We ran r²SCAN on Ba2Ge2In (P4/mbm, No. 127) and found that its Ba 5p electron count per atom (filled states) is 6.0, its Ba 5p-band center vs. E_F (occupied states) is -13.49 eV, its In 5s electron count per atom (filled states) is 1.4, its In 5s-band center vs. E_F (occupied states) is -4.96 eV, its In 5p electron count per atom (filled states) is 2.3 and its In 5p-band center vs. E_F (occupied states) is -1.86 eV.

When AuGeS (Amm2) is calculated with r²SCAN, the Au 5d electron count per atom (filled states) is 9.6, the Au 5d-band center vs. E_F (occupied states) is -4.73 eV, the Ge 4s electron count per atom (filled states) is 1.6, the Ge 4s-band center vs. E_F (occupied states) is -8.80 eV, the Ge 4p electron count per atom (filled states) is 2.4 and the S 3p electron count per atom (filled states) is 4.5.

When As4Nb3Ni4 (Pm, No. 6) is calculated with r²SCAN, the Nb 4d electron count per atom (filled states) is 4.4, the Nb 4d-band center vs. E_F (occupied states) is -2.91 eV, the Ni 3d electron count per atom (filled states) is 8.8, the Ni 3d-band center vs. E_F (occupied states) is -2.37 eV, the As 4s electron count per atom (filled states) is 1.5 and the As 4s-band center vs. E_F (occupied states) is -12.44 eV.

We ran r²SCAN+rVV10 on Yb(NO3)3 (P21/c) and found that its O 2p electron count per atom (filled states) is 4.4 and its centre of gravity of the occupied O 2p states with respect to the top of the valence band is -3.23 eV.

We ran r²SCAN on Cu2Ga4RhSr (R-3m, No. 166) and found that its Rh 4d electron count per atom (filled states) is 8.5, its Rh 4d-band center vs. E_F (occupied states) is -2.85 eV, its Cu 3d electron count per atom (filled states) is 9.7, its Cu 3d-band center vs. E_F (occupied states) is -3.54 eV, its Ga 4s electron count per atom (filled states) is 1.2 and its Ga 4s-band center vs. E_F (occupied states) is -6.50 eV.

We ran r²SCAN on CaYS2 (P63/mmc) and found that its Y 4d electron count per atom (filled states) is 2.1, its S 3p electron count per atom (filled states) is 5.0 and its S 3p-band center vs. E_F (occupied states) is -5.06 eV.

When In3La5Sr (P-62m, No. 189) is calculated with r²SCAN, the In 5p electron count per atom (filled states) is 2.4 and the In 5p-band center vs. E_F (occupied states) is -1.11 eV.

When Al3C3Sc4Ta2 (C2/c, No. 15) is calculated with r²SCAN, the Sc 3d electron count per atom (filled states) is 1.8, the Sc 3d-band center vs. E_F (occupied states) is -2.12 eV, the Ta 5d electron count per atom (filled states) is 3.8, the Ta 5d-band center vs. E_F (occupied states) is -2.89 eV, the Al 3p electron count per atom (filled states) is 2.4 and the Al 3p-band center vs. E_F (occupied states) is -2.33 eV.

When AgGeNbO5 (C2/c, No. 15) is calculated with r²SCAN, the Ag 4d electron count per atom (filled states) is 9.9, the centre of gravity of the occupied Ag 4d states with respect to the top of the valence band is -1.14 eV, the Ge 4s electron count per atom (filled states) is 0.5, the centre of gravity of the occupied Ge 4s states with respect to the top of the valence band is -8.19 eV, the Ge 4p electron count per atom (filled states) is 0.9 and the centre of gravity of the occupied Ge 4p states with respect to the top of the valence band is -5.15 eV.

When Mg4IrGa (I4/mcm) is calculated with r²SCAN, the Ir 5d electron count per atom (filled states) is 8.7, the Ir 5d-band center vs. E_F (occupied states) is -2.69 eV, the Ga 4s electron count per atom (filled states) is 1.5, the Ga 4s-band center vs. E_F (occupied states) is -7.00 eV, the Ga 4p electron count per atom (filled states) is 3.4 and the Ga 4p-band center vs. E_F (occupied states) is -2.85 eV.

When FeLaSi2 (P-1, No. 2) is calculated with r²SCAN, the Si 3p electron count per atom (filled states) is 2.9 and the Si 3p-band center vs. E_F (occupied states) is -3.27 eV.

When NaOH·H2O (Pbca, No. 61) is calculated with r²SCAN+rVV10, the O 2p electron count per atom (filled states) is 5.1, the centre of gravity of the occupied O 2p states with respect to the top of the valence band is -2.16 eV, the H 1s electron count per atom (filled states) is 0.4 and the centre of gravity of the occupied H 1s states with respect to the top of the valence band is -5.67 eV.

We ran r²SCAN+U on CuLa2O6Pt (C2/m, No. 12) and found that its Pt 5d electron count per atom (filled states) is 7.6, its centre of gravity of the occupied Pt 5d states with respect to the top of the valence band is -3.60 eV, its O 2p electron count per atom (filled states) is 4.9 and its centre of gravity of the occupied O 2p states with respect to the top of the valence band is -2.97 eV.

We ran r²SCAN on TbPdSb (P63/mmc) and found that its Tb 5d electron count per atom (filled states) is 2.0, its Tb 5d-band center vs. E_F (occupied states) is -3.09 eV, its Pd 4d electron count per atom (filled states) is 9.4, its Pd 4d-band center vs. E_F (occupied states) is -3.65 eV, its Sb 5s electron count per atom (filled states) is 1.5 and its Sb 5s-band center vs. E_F (occupied states) is -10.51 eV.

When BaMgBiH (P3m1) is calculated with r²SCAN+rVV10, the H 1s electron count per atom (filled states) is 1.6 and the centre of gravity of the occupied H 1s states with respect to the top of the valence band is -3.01 eV.

We ran r²SCAN on InSi2Sr6 (Immm, No. 71) and found that its In 5s electron count per atom (filled states) is 1.7, its In 5s-band center vs. E_F (occupied states) is -4.75 eV, its In 5p electron count per atom (filled states) is 3.4, its In 5p-band center vs. E_F (occupied states) is -0.66 eV, its Si 3p electron count per atom (filled states) is 4.0 and its Si 3p-band center vs. E_F (occupied states) is -1.33 eV.

We ran r²SCAN on Au2Ba3Zn3 (Cmcm, No. 63) and found that its Ba 5p electron count per atom (filled states) is 6.0, its Ba 5p-band center vs. E_F (occupied states) is -14.16 eV, its Au 5d electron count per atom (filled states) is 9.8, its Au 5d-band center vs. E_F (occupied states) is -4.75 eV, its Zn 3d electron count per atom (filled states) is 10 and its Zn 3d-band center vs. E_F (occupied states) is -7.52 eV.

When Ag4In2Zn (C2/m, No. 12) is calculated with r²SCAN, the Ag 4d electron count per atom (filled states) is 9.8, the Ag 4d-band center vs. E_F (occupied states) is -5.22 eV, the Zn 3d electron count per atom (filled states) is 10, the Zn 3d-band center vs. E_F (occupied states) is -7.73 eV, the In 5s electron count per atom (filled states) is 1.4 and the In 5s-band center vs. E_F (occupied states) is -5.56 eV.

When CH6MnN10 (P21/c, No. 14) is calculated with r²SCAN+rVV10, the Mn 3d electron count per atom (filled states) is 5.2, the centre of gravity of the occupied Mn 3d states with respect to the top of the valence band is -2.07 eV, the C 2p electron count per atom (filled states) is 3.1, the centre of gravity of the occupied C 2p states with respect to the top of the valence band is -6.28 eV, the N 2p electron count per atom (filled states) is 3.3 and the centre of gravity of the occupied N 2p states with respect to the top of the valence band is -5.86 eV.

We ran r²SCAN on CoNiZnAl (P4mm) and found that its Co 3d electron count per atom (filled states) is 8.1, its Co 3d-band center vs. E_F (occupied states) is -1.90 eV, its Ni 3d electron count per atom (filled states) is 9.0, its Ni 3d-band center vs. E_F (occupied states) is -2.12 eV, its Zn 3d electron count per atom (filled states) is 10 and its Zn 3d-band center vs. E_F (occupied states) is -7.39 eV.

We ran r²SCAN on ZrMnNi6 (P4/mmm) and found that its Zr 4d electron count per atom (filled states) is 3.3, its Zr 4d-band center vs. E_F (occupied states) is -3.14 eV, its Mn 3d electron count per atom (filled states) is 5.7, its Mn 3d-band center vs. E_F (occupied states) is -2.67 eV, its Ni 3d electron count per atom (filled states) is 8.8 and its Ni 3d-band center vs. E_F (occupied states) is -2.09 eV.

We ran r²SCAN+rVV10 on Ca3Cl8Sn (R-3m, No. 166) and found that its Sn 5s electron count per atom (filled states) is 2.0, its centre of gravity of the occupied Sn 5s states with respect to the top of the valence band is -4.40 eV, its Sn 5p electron count per atom (filled states) is 1.3, its Cl 3p electron count per atom (filled states) is 5.7 and its centre of gravity of the occupied Cl 3p states with respect to the top of the valence band is -2.56 eV.

When AgFeSc3 (P21/m, No. 11) is calculated with r²SCAN, the Sc 3d electron count per atom (filled states) is 1.8, the Sc 3d-band center vs. E_F (occupied states) is -1.37 eV, the Fe 3d electron count per atom (filled states) is 6.9, the Fe 3d-band center vs. E_F (occupied states) is -2.36 eV, the Ag 4d electron count per atom (filled states) is 9.7 and the Ag 4d-band center vs. E_F (occupied states) is -5.40 eV.

When Hf2S2Se (Immm, No. 71) is calculated with r²SCAN, the Hf 5d electron count per atom (filled states) is 3.0, the Se 4p electron count per atom (filled states) is 4.6, the Se 4p-band center vs. E_F (occupied states) is -4.35 eV, the S 3p electron count per atom (filled states) is 4.5 and the S 3p-band center vs. E_F (occupied states) is -5.13 eV.

When AuPtZn4 (C2/m, No. 12) is calculated with r²SCAN, the Pt 5d electron count per atom (filled states) is 9.3, the Pt 5d-band center vs. E_F (occupied states) is -3.66 eV, the Au 5d electron count per atom (filled states) is 9.8, the Au 5d-band center vs. E_F (occupied states) is -5.32 eV, the Zn 3d electron count per atom (filled states) is 10 and the Zn 3d-band center vs. E_F (occupied states) is -7.83 eV.

We ran r²SCAN on F6KLiPb (P-31c, No. 163) and found that its K 3p electron count per atom (filled states) is 6.0, its centre of gravity of the occupied K 3p states with respect to the top of the valence band is -8.46 eV, its Pb 6s electron count per atom (filled states) is 0.8, its centre of gravity of the occupied Pb 6s states with respect to the top of the valence band is -5.35 eV, its Pb 6p electron count per atom (filled states) is 0.7 and its centre of gravity of the occupied Pb 6p states with respect to the top of the valence band is -2.22 eV.

We ran r²SCAN on O6RaTeTi (P-31c, No. 163) and found that its Ti 3d electron count per atom (filled states) is 1.9, its centre of gravity of the occupied Ti 3d states with respect to the top of the valence band is -2.64 eV, its Te 5s electron count per atom (filled states) is 0.7, its centre of gravity of the occupied Te 5s states with respect to the top of the valence band is -8.73 eV, its Te 5p electron count per atom (filled states) is 1.2 and its centre of gravity of the occupied Te 5p states with respect to the top of the valence band is -4.83 eV.

We ran r²SCAN+U on Ga2I8PbU (P2/m, No. 10) and found that its U 6d electron count per atom (filled states) is 2.3, its U 5f electron count per atom (filled states) is 2.9, its centre of gravity of the occupied U 5f states with respect to the top of the valence band is -1.33 eV, its I 5p electron count per atom (filled states) is 5.2 and its centre of gravity of the occupied I 5p states with respect to the top of the valence band is -2.00 eV.

We ran r²SCAN on KH4C2PO6 (P21, No. 4) and found that its P 3p electron count per atom (filled states) is 1.1, its centre of gravity of the occupied P 3p states with respect to the top of the valence band is -4.85 eV, its O 2p electron count per atom (filled states) is 4.8 and its centre of gravity of the occupied O 2p states with respect to the top of the valence band is -2.74 eV.

When MgP2Pd5 (Immm, No. 71) is calculated with r²SCAN, the Pd 4d electron count per atom (filled states) is 9.2, the Pd 4d-band center vs. E_F (occupied states) is -3.56 eV, the P 3p electron count per atom (filled states) is 3.5 and the P 3p-band center vs. E_F (occupied states) is -5.12 eV.

We ran r²SCAN on Pu2CuSi2 (C2/m) and found that its Si 3p electron count per atom (filled states) is 2.7 and its Si 3p-band center vs. E_F (occupied states) is -2.71 eV.

When BaCrCuF7 (Cc, No. 9) is calculated with r²SCAN+U, the Ba 5p electron count per atom (filled states) is 6.0, the centre of gravity of the occupied Ba 5p states with respect to the top of the valence band is -10.00 eV, the Cu 3d electron count per atom (filled states) is 9.1, the centre of gravity of the occupied Cu 3d states with respect to the top of the valence band is -3.02 eV, the Cr 3d electron count per atom (filled states) is 3.9 and the centre of gravity of the occupied Cr 3d states with respect to the top of the valence band is -2.07 eV.